First-principles data

Task: estimate the MACE-MPA-0 (machine-learned potential) result for TiHfSi [P4/nmm] ([110] axis strained uniaxially by +1.6%).
Answer: strain energy 3.342 meV atom⁻¹ and uniaxial tensile stress (negative in compression) 3.863 GPa

Task: estimate the r2SCAN+rVV10+SOC result for SnGe₃SeTe₃ [Pm] (-1.5% isotropic strain within the (001) plane).
Answer: strain energy 3.109 meV atom⁻¹ and mean in-plane stress (negative in compression) -1.200 GPa

Task: estimate the r2SCAN result for Pb₅Sn₃O₁₂ [P1] (+0.5% isotropic strain within the (001) plane).
Answer: strain energy 0.418 meV atom⁻¹ and mean in-plane stress (negative in compression) 0.903 GPa

Q: What does vdW-DF3-opt1 give for hcp Al [P63/mmc] (+1.6% uniaxial strain along [0001], other dimensions held) (remark: doubtful)?
A: The strain energy is 1.527 meV atom⁻¹.

Q: What does WC give for wurtzite BeSe (+3% (112̄0) biaxial strain, out-of-plane dimension fixed)?
A: The strain energy is 17.06 meV atom⁻¹ and the mean in-plane stress (negative in compression) is 5.285 GPa.

Task: estimate the PET-MAD-S 1.6 (machine-learned potential) result for A15 Nb₃Si [Pm3̄n] ([110] axis strained uniaxially by +1%).
Answer: strain energy 0.887 meV atom⁻¹ and uniaxial tensile stress (negative in compression) 1.681 GPa

Q: What does AM05 give for SnPb₂S₃ [Immm] (+1.5% isotropic strain within the (010) plane)?
A: The strain energy is 5.194 meV atom⁻¹ and the mean in-plane stress (negative in compression) is 2.077 GPa.

Q: What does SevenNet-l3i5+D3(BJ) (machine-learned potential) give for TiSn₄S₄Se₆ [P3m1] (+2.25% (0001) biaxial strain, out-of-plane dimension fixed)?
A: The strain energy is 9.766 meV atom⁻¹ and the mean in-plane stress (negative in compression) is 2.717 GPa.

Q: What does SevenNet-l3i5 (machine-learned potential) give for Bi₄O₇ [P1̄] (+3% isotropic strain within the (100) plane)?
A: The strain energy is 12.29 meV atom⁻¹ and the mean in-plane stress (negative in compression) is 3.794 GPa.

Task: estimate the MS1 result for InPbCsCl₆ [P312] ([112̄0] axis strained uniaxially by -0.8%).
Answer: strain energy 0.085 meV atom⁻¹ and uniaxial tensile stress (negative in compression) -0.072 GPa

Q: What does r2SCAN+SOC give for WSe3 [Pm-3m] (+0.8% biaxial strain in the (001) plane) (remark: doubtful)?
A: The strain energy is 1.729 meV atom⁻¹.

Task: estimate the r2SCAN result for NaAgF6 [R-3] (-1% uniaxial strain along [1-100]).
Answer: strain energy 0.067 meV atom⁻¹ and uniaxial tensile stress (negative in compression) -0.143 GPa

Q: What does EAM (force field) give for Ag₃Pt [Pm3̄m] (-1% isotropic strain within the (111) plane)?
A: The strain energy is 2.539 meV atom⁻¹ and the mean in-plane stress (negative in compression) is -2.635 GPa.

Task: estimate the MACE-MPA-0+D3(BJ) (machine-learned potential) result for Cd₂BeO₃ [Imm2] (-2.4% isotropic strain within the (001) plane).
Answer: strain energy 5.507 meV atom⁻¹ and mean in-plane stress (negative in compression) -3.034 GPa

Task: estimate the PET-MAD-S 1.6 (machine-learned potential) result for Na₄Fr₄Te₃Se [I4mm] (ε = +3% along [110], all other strain components zero).
Answer: strain energy 2.728 meV atom⁻¹ and uniaxial tensile stress (negative in compression) 0.745 GPa

Q: What does rev-vdW-DF2 give for 3R-WS2 [R3m] (+4.5% biaxial strain in the (0001) plane, other dimensions held)?
A: The strain energy is 60.66 meV atom⁻¹ and the mean in-plane stress (negative in compression) is 11.17 GPa.

Q: What does SevenNet-l3i5 (machine-learned potential) give for PbTl₂HgCl₄ [C2/m] (-3% (100) biaxial strain, out-of-plane dimension fixed) (remark: doubtful: it relaxed to a cell whose proportions differ from the given one's by over 8%)?
A: The strain energy is 3.591 meV atom⁻¹ and the mean in-plane stress (negative in compression) is -0.636 GPa.

Q: What does PET-OMat-S (machine-learned potential) give for Nb4Rh4Sn3Sb [P-43m] (+1% biaxial strain in the (111) plane, other dimensions held)?
A: The strain energy is 4.481 meV atom⁻¹ and the mean in-plane stress (negative in compression) is 3.450 GPa.

Task: estimate the PET-MAD-S 1.6 (machine-learned potential) result for C15 V₂Ta (+1.6% isotropic strain within the (111) plane).
Answer: strain energy 6.095 meV atom⁻¹ and mean in-plane stress (negative in compression) 3.983 GPa

Task: estimate the PBEsol result for HfZnO₃ [R3c] ([11̄00] axis strained uniaxially by -0.75%).
Answer: strain energy 0.427 meV atom⁻¹ and uniaxial tensile stress (negative in compression) -1.591 GPa

Task: estimate the PBEsol result for zinc-blende BN ([111] axis strained uniaxially by +2.4%).
Answer: strain energy 9.731 meV atom⁻¹ and uniaxial tensile stress (negative in compression) 21.82 GPa

Task: estimate the PBEsol result for Mg3Zn2O5 [R-3m] (+1.6% biaxial strain in the (0001) plane, other dimensions held).
Answer: strain energy 5.736 meV atom⁻¹ and mean in-plane stress (negative in compression) 6.240 GPa

Q: What does PET-OMAD-S (machine-learned potential) give for TiGeO₄ [I4̄m2] (-2% isotropic strain within the (001) plane)?
A: The strain energy is 8.228 meV atom⁻¹ and the mean in-plane stress (negative in compression) is -6.051 GPa.

Task: estimate the MACE-MPA-0 (machine-learned potential) result for delta-Al3Ni2 [P-3m1] (-3% uniaxial strain along [11-20]).
Answer: strain energy 8.214 meV atom⁻¹ and uniaxial tensile stress (negative in compression) -6.213 GPa

Q: What does r2SCAN+D3(BJ) give for Ac₂SeSBr₂ [P4̄m2] (+1% isotropic strain within the (001) plane)?
A: The strain energy is 2.192 meV atom⁻¹ and the mean in-plane stress (negative in compression) is 1.071 GPa.

Task: estimate the r2SCAN result for BiAgCs₂Br₆ double perovskite (+0.5% isotropic strain within the (001) plane).
Answer: strain energy 0.200 meV atom⁻¹ and mean in-plane stress (negative in compression) 0.213 GPa

Q: What does PET-OMat-S (machine-learned potential) give for KTlI2 [R3m] (+4.5% uniaxial strain along [11-20])?
A: The strain energy is 2.936 meV atom⁻¹ and the uniaxial tensile stress (negative in compression) is 0.447 GPa.

Task: estimate the PET-OMAD-S (machine-learned potential) result for GaPtNb [F4̄3m] (ε = +2% along [001], all other strain components zero).
Answer: strain energy 5.126 meV atom⁻¹ and uniaxial tensile stress (negative in compression) 4.497 GPa

Q: What does GFN1-xTB (tight binding) give for GeSi3 [Pmma] (-1% uniaxial strain along [100])?
A: The strain energy is 0.843 meV atom⁻¹ and the uniaxial tensile stress (negative in compression) is -1.199 GPa.

Q: What does r2SCAN give for GeSiC2 [P-4m2] (+2.4% biaxial strain in the (001) plane, other dimensions held)?
A: The strain energy is 18.84 meV atom⁻¹ and the mean in-plane stress (negative in compression) is 10.90 GPa.

Q: What does Hartree-Fock give for NiScLiSi [F4̄3m] (+2.4% isotropic strain within the (001) plane)?
A: The strain energy is 7.321 meV atom⁻¹ and the mean in-plane stress (negative in compression) is 3.304 GPa.

Q: What does SG4 give for SnPbSc₂O₆ [R3] (+3% (0001) biaxial strain, out-of-plane dimension fixed)?
A: The strain energy is 24.95 meV atom⁻¹ and the mean in-plane stress (negative in compression) is 10.07 GPa.